DFT results

Calculations on the gas-phase reaction Si(CH3)3(OCH3) + SiH(NH2)3 → SiH(CH3)3 + Si(NH2)3(OCH3) (second reactant: a molecular model of a hydride on nitride; surface modeled: silicon nitride) with PBE0-D3(BJ)//ωB97X-D3(BJ) (remark: not checked against measurements) yield an activation enthalpy at 298 K (from separated reactants, singlet path) of 97.9 kJ/mol.
Calculations on the O atom (of those within 4 Å) whose 1s level changes most at an O vacancy (charge +2) in amorphous In-Ga oxide (In:Ga = 3:1) with LAK ΔSCF on r2SCAN geometries (remark: not checked against measurements; a learned potential made the glass; some sites include a lasting rearrangement of the glass) yield a scatter (1σ) of the core-level O 1s binding-energy shift (over 16 sites) of 0.36 eV.
With r2SCAN-D4//ωB97X-D3(BJ), we obtain for the gas-phase reaction between WOF4 and SiH4 yielding the addition product W(SiH3)(OH)F4 (remark: not checked against measurements) an activation enthalpy at 298 K (from separated reactants, singlet path) of 190.3 kJ/mol.
Calculations on an O atom (bonded to 1 In and 2 Zn; 3.40 Å from the defect) at an O vacancy holding one H (charge +1; as H on metal; the missing O was bonded to 2 In and 2 Zn; nearest metals Zn at 2.0 Å, Zn at 2.1 Å, In at 2.1 Å, In at 2.4 Å and Zn at 3.4 Å) in amorphous In-Zn oxide (In:Zn = 1:2) with LAK on r2SCAN geometries (remark: such values missed their lab check; a learned potential made the glass) yield a quadrupole coupling C_Q of ¹⁷O of 4.57 MHz.